DFT results

compound; space group; system; functional; result
Ti3MoCuNi; I4/mmm; -1% equibiaxial strain in (110); CHGNet 0.3.0 (machine-learned potential); "strain energy 0.816 meV atom⁻¹; half-trace of the in-plane stress tensor (compression negative) -0.855 GPa"
BaCu4As2; Cmmm; (100)-plane biaxial strain: +2.4%, cell clamped out of plane; HSE12s+SOC; computed bandgap energy 0.00 eV